formula  system  theory  remark  quadrupole coupling C_Q of ¹¹⁵In [MHz]  field-gradient asymmetry η
a-InGaZnO₄ obtained at a quenching rate of 3 K ps⁻¹  In atom (bonded to 6 O at 2.13 to 2.33 Å), quenched sample no. 8, free of defects  r2SCAN meta-GGA  such values missed their lab check, which had only other elements; a learned potential made the glass  -145  0.58